Computed values

Calculations on the elementary step cyclo[CH₂CH₂CHCHCH₂CHCHCH]* → cyclo[CCH₂CH₂CHCHCHCH₂CH]* + H* on the Al/Ir-terminated IrAl(110) surface with rev-vdW-DF2 (remark: this method missed its lab check) yield an energy barrier for the surface reaction from the adsorbed initial state of 0.43 eV.
Calculations on F on O's site in amorphous In-Ga-Zn oxide (In:Ga:Zn = 2:3:1) (at an O site originally bonded to In at 2.05 Å, In at 2.08 Å, In at 2.11 Å) with HSE06 (remark: a learned potential made the glass; not checked against measurements; one site in one model) yield an incorporation energy of ½F₂ into the O vacancy (initial charge 0, final charge +1, Fermi energy at the CBM, negative if exothermic) of -4.27 eV and an incorporation energy of ½F₂ into the O vacancy (initial charge +2, final charge +1, Fermi energy at the CBM, negative if exothermic) of -4.37 eV.
Calculations on an intermediate in the gas-phase ligand-exchange reaction RhCl(PF₃)₂ + AlI₃ → RhI(PF₃)₂ + AlClI₂ (singlet, both breaking and forming bonds present) with ωB97M-V//ωB97X-D3(BJ) (remark: not checked against measurements) yield an enthalpy relative to the separated reactants at 298 K of -203.9 kJ mol⁻¹.
With optB88-vdW//r²SCAN+rVV10, we obtain for the reaction NH2* + iPrOH → OiPr* + NH3 (iPrOH = isopropanol) on amorphous Si₃N₄, surface groups: 4.3 NH₂/nm² + 4.3 NH/nm² (1.16 nm² surface unit cell) (remark: not checked against measurements; its edge-sharing tetrahedra may be unusually reactive; one patch of a glass that a learned potential made; the slab has a lower form) a ΔE, separated reactants → adsorbed products of -1.32 eV, a ΔEr for non-interacting reactants going to non-interacting products of -0.79 eV and a byproduct desorption energy, E_des of 0.53 eV.
Calculations on an In atom (bonded to 5 O; 2.68 Å from the defect) at an O vacancy holding two H (charge +2; as one H on metal and a hydroxyl; the missing O was bonded to 2 In and 2 Zn; nearest metals In at 2.0 Å, Zn at 2.2 Å, In at 2.4 Å, Zn at 2.7 Å and Zn at 3.1 Å) in amorphous In-Ga-Zn-O (In:Ga:Zn = 3:1:1) with r²SCAN (remark: not checked against measurements; a learned potential made the glass; without the cell's charged background, about 0.2 eV higher per unit of positive charge; with the core hole its sign may differ) yield an initial-state In 1s core-level shift (CLS) from the mean In binding energy in the defect-free film of 0.19 eV and an In 1s BE shift (initial state only, same atom, defective minus pristine) of 0.35 eV.
Calculations on the second intermediate in the aqueous cleavage of the Si-Sb bond of SiH2(OH)-SbH2 (a cluster model of antimony-doped silicon) by OH⁻ (3 further explicit waters, etchant at 1 mol/L, associative path; at this point: with the bond broken and a new group on the center) with B3LYP-D4/C-PCM yield an internuclear distance of the scissile Si–Sb bond to the leaving group of 4.369 Å.
Calculations on the reaction WF6 → WF5* + F* at a full inhibitor layer of (dimethylamino)trimethylsilane (bound by SiMe3(NMe2) + H* → SiC3H9* + C2H7N; 2.8 per nm²) on OH-terminated amorphous SiO₂ (4.1 OH nm⁻²) (1.45 nm² surface unit cell) with r²SCAN+rVV10 (remark: not checked against measurements; one patch of a glass that a learned potential made; the slab has a lower form) yield a ΔE, separated reactants → adsorbed products of 0.40 eV.
With r²SCAN, we obtain for an O atom (bonded to 1 In, 1 Ga and 1 Zn at 1.86 to 2.09 Å) in amorphous In-Ga-Zn-O (In:Ga:Zn = 2:2:1) (defect-free, melt-quenched sample 2) (remark: such values missed their lab check; a learned potential made the glass; the sign means little, as η is near 1) a ¹⁷O QCC (C_Q) of -3.49 MHz and a quadrupolar asymmetry parameter ηQ of 0.94.
With r²SCAN on r²SCAN+rVV10 geometries, we obtain for a surface Ru atom (bonded to H and 9 Ru, and to C of the adsorbate; 0.1 Å above the adsorbate-free surface's top heavy atom) beside the adsorbed product of the step NMe2* → MeN=CH2* + H* (earlier: NMe2 is adsorbed alone) on bare (0001)-oriented ruthenium surface (areal coverage of 0.99 per square nanometer) (remark: the product may have lower forms) a Bader charge on Ru in the ground state of 0.16 e and a final-state Bader charge of Ru, including the core-hole charge of -0.17 e.
With r²SCAN + Boltzmann transport with a constant mean free path, we obtain for AlB2-type MgB2 in P6/mmm (r2SCAN structure) (remark: this method missed its lab check) a 295 K ordinary Hall coeff. (low field, B along a, − for electrons, + for holes) of 0.014 ×10⁻¹⁰ m³/C, an ordinary Hall resistivity per unit field ρH/B at 295 K for weak B along c (negative for electron-like conduction) of 2.86 ×10⁻¹⁰ m³/C and a 295 K ordinary Hall coeff. (low field, avg. over directions, − for electrons, + for holes) of 0.962 ×10⁻¹⁰ m³/C.
Calculations on an intermediate of the gas-phase ligand exchange Ta((CH3)3CN)(N(CH3)2)3 + AlH3 → TaH((CH3)3CN)(N(CH3)2)2 + AlH2(N(CH3)2) (singlet, both breaking and forming bonds present) with PBE0-D3(BJ)//ωB97X-D3(BJ) (remark: not checked against measurements) yield an enthalpy relative to the separated reactants at 298 K of -157.1 kJ mol⁻¹.
Calculations on one impact of a neutral 25 eV Ar atom on clean (110)-oriented tungsten surface (incident along the normal, on a line that passes 0.87 Å from W at the top and 0.84 Å from W 2.1 Å below the top, slab at 0 K) with r²SCAN molecular dynamics (remark: one trajectory, not a mean) yield a final Ek(remaining atoms) at t = 312 fs of 3.15 eV, a change in potential energy ΔU at the end of the trajectory, t = 312 fs of 3.82 eV and an E_diss (damping into the surrounding solid, end of the 312 fs run) of 2.75 eV.
Calculations on an isolated neutral Fe–Re atom pair (b = 0 trajectory on the lowest electronic state found, as a function of relative translational energy) with scalar-relativistic LDA (remark: not checked against measurements) yield a minimum internuclear distance at a collision energy of 300 eV of 0.842 Å, a minimum internuclear distance at a collision energy of 1000 eV of 0.639 Å and a minimum internuclear distance at a collision energy of 3000 eV of 0.4643 Å.
Calculations on an O atom (bonded to 3 In; 3.72 Å from the defect) at interstitial H (charge -1; as a hydroxyl; nearest metals Zn at 2.2 Å, In at 2.4 Å, In at 2.6 Å, Ga at 2.7 Å and Zn at 3.2 Å) in amorphous In-Ga-Zn-O (In:Ga:Zn = 4:1:1) with HSE06 on r²SCAN geometries (remark: such values missed their lab check; a learned potential made the glass; the structure isn't a minimum in HSE06; metals trap two of the electrons, and in HSE06 such forms are almost never as stable as charge +1; includes a lasting rearrangement of the glass) yield a ¹⁷O QCC (C_Q) of 5.57 MHz.
With r²SCAN+rVV10, we obtain for Sc-substituted GaN in the layered hexagonal phase, kept flat, with Sc at 16.7% cation-site occupancy (pinned to the wurtzite polymorph's (0001) surface mesh, biaxial in-plane strain of -2%, cation disorder from a single Ga₄₀Sc₈N₄₈ SQS) (remark: not checked against measurements) an energy above the wurtzite film of 566.8 meV per formula unit.
Calculations on Si(GeH₃)(OH)₂-H + HF (Si-H cleavage in water, SiGe cluster model) (3 added explicit waters, c(etchant) = 1 mol/L, along the associative path) with r²SCAN-D4/SMD//B3LYP-D4 (remark: this method missed its lab check; the change with temperature is unreliable) yield a log10(k_Eyring/s⁻¹) per bond at 80 °C with 1 mol/L etchant of 4.5.
With B2GP-PLYP-D3(BJ)//ωB97X-D3(BJ), we obtain for the gas-phase dissociative electron attachment e⁻ + GaHMeCl → GaMeCl⁻ + H (remark: not checked against measurements) a thermodynamic threshold energy at 0 K of 1.41 eV.
Calculations on the reaction CHCCHO* → HCO* + CHC* on Co(0001) with rev-vdW-DF2 (remark: not checked against measurements) yield a ΔE_rxn (species adsorbed separately) of 0.35 eV.
Calculations on the reaction SiCl* → Cl* + Si* on Si-terminated hexagonal MoSi2(10-11) with optB88-vdW//rev-vdW-DF2 (remark: not checked against measurements) yield a ΔE_rxn (species adsorbed separately) of -0.21 eV.
With HSE06-D3(BJ)//r²SCAN+rVV10 with a ωB97M-V cluster correction, we obtain for the reaction NH3(g) → NH2* + H* (dissociative adsorption) at the two atoms of the upper terrace's last dimer (bare Si and bare Si) on otherwise H-covered Si(001)-2×1 with rebonded SB steps (4.73 nm² cell) (remark: not checked against measurements) an adsorption energy before reaction (negative if bound) of -1.32 eV and an energy change on going from the separated reactants to the product of -2.44 eV.
With r²SCAN, we obtain for In-doped wurtzite AlN with In on 33.3% of cation sites (single-domain (0001) epitaxial film, +2% biaxial strain, alloy modeled by one Al₃₂In₁₆N₄₈ SQS) (remark: not checked against measurements) a piezoelectric coefficient e33 of 1.61 C m⁻², a piezoelectric coefficient e31 of -0.45 C m⁻², a piezoelectric coefficient e15 of -0.25 C m⁻² and an e31,f piezoelectric coefficient of a substrate-clamped film of -1.00 C m⁻².
Calculations on the gas-phase dissociative electron attachment e⁻ + Ga(C5Me5)Me2 → GaMe2 + C5Me5⁻ with B2GP-PLYP-D3(BJ)//ωB97X-D3(BJ) (remark: not checked against measurements) yield a thermodynamic threshold energy at 0 K of 1.56 eV.
With ωB97M-V//r²SCAN+rVV10, we obtain for atomic O adsorbed on chlorinated rutile TiO2(110), with 2.6 terminal Cl and 2.6 bridging Cl per nm² (coverage 0.87 per nm²) (remark: not checked against measurements; depends on the slab's thickness; a bond of the surface opens) a ΔE_ads (negative means binding) of -3.09 eV and an adsorption energy with respect to 1/2 O₂(g) of -0.41 eV.
Calculations on the reaction HfCl3* → HfCl2* + Cl* (further dissociation; following HfCl4 → HfCl3* + Cl*; the grafted Hf is bonded to two O of the surface) on adsorbate-free monoclinic ZrO₂(1̄11) (surface cell area 1.33 nm²) with HSE06-D3(BJ)//r²SCAN+rVV10 (remark: not checked against measurements) yield a net energy change on reaction, ΔE of 0.59 eV and a reaction energy to the product at the most stable site found of 0.37 eV.
Calculations on the gas-phase reaction Al(N(CH3)2)2(EtCp) → Al(cyclo[C(CH2CH2)CHCHCHCH])(N(CH3)2) + HN(CH3)2 with ωB97M-V//PBE0-D3(BJ) (remark: not checked against measurements) yield a reaction enthalpy ΔrH at T = 298 K of 138.9 kJ mol⁻¹.
Calculations on an isolated neutral Be–Ir atom pair (ΔE = E_pair − ΣE_atom, lowest electronic state identified) with scalar-relativistic MP2 (remark: not checked against measurements; lacks spin-orbit coupling, which matters here) yield a two-body interaction energy at 1.3 Å separation of 5.694 eV, a two-body interaction energy at 1.4 Å separation of 1.844 eV and a two-body interaction energy at 1.5 Å separation of -0.555 eV.
With HISS, we obtain for a Si dangling bond (backed by three Si, a centre of the Pb family) with added NH2 near the interface of SiO₂ on Si(001), model 3 (0.9 Å from interface 1 on the Si side) (remark: one site in one model; the site was built around H, so may be tight; a lower structure may be missing; not checked against measurements) an EB vs. free NH₂ radical, positive if bound, constant charge 0 of 3.78 eV, a binding energy (positive if bound) relative to a free NH2 radical (Fermi level at the VBM of Si) of 3.71 eV, a binding energy (positive if bound) relative to a free NH2 radical (Fermi level at mid-gap of Si) of 3.78 eV and a binding energy (positive if bound) relative to a free NH2 radical (Fermi level at the CBM of Si) of 3.57 eV.
Calculations on V_Al at a (112̄0) 180° domain wall in wurtzite AlN (wall: armchair IDB, defect charge: -3, wall area per defect: 107 Å²) with r²SCAN+rVV10 (remark: not checked against measurements; uncorrected for its images' field, which can attract the wall) yield a binding energy of the defect to the domain wall, positive for attraction of 0.412 eV and an absolute value of the defect energy difference between the two domains of 0.000 eV.
With HSE06, we obtain for wurtzite-type Al₀.₆₇Sc₀.₃₃N doped with silicon on 4.17% of the cation sites and carbon on 4.17% of the anion sites (stress-free, Al₃₀Sc₁₆Si₂C₂N₄₆ SQS supercell, one configuration, monodomain) (remark: not checked against measurements) an elastic stiffness constant C11 of 317 GPa, an elastic stiffness constant C12 of 152 GPa, an elastic stiffness constant C13 of 131 GPa, an elastic stiffness constant C33 of 218 GPa and an elastic stiffness constant C44 of 107 GPa.
With ωB97M-V without VV10//ωB97X-D3(BJ), we obtain for gaseous RhCp(C2H4) (name: (cyclopentadienyl)(ethylene)rhodium) (remark: not checked against measurements) an orientationally averaged static electronic polarizability of 16.8 Å^3.
With ωB97M-V//ωB97X-D3(BJ), we obtain for the gas-phase dissociative electron attachment e⁻ + Ga(SiMe3)Cl2 → GaCl2 + SiMe3⁻ (remark: not checked against measurements) a thermodynamic threshold energy at 0 K of 2.27 eV.
Calculations on the copper interstitial (Cuᵢ) in cubic Sc₂O₃ (at the energy minimum of the migration path) with r²SCAN (remark: a rival form or path lies close; not checked against measurements) yield a lowest diagonal component of the elastic dipole tensor in its principal axes, for charge state +1 and a Fermi level at the valence band edge (positive if it swells the crystal) of 6.8 eV, a second-largest principal value of the elastic dipole tensor Pij at q = +1 with the Fermi level at the valence band edge (positive sign for expansion) of 9.2 eV and an elastic dipole tensor, max. principal value (q = +1, EF at VBM, > 0 for expansion) of 9.2 eV.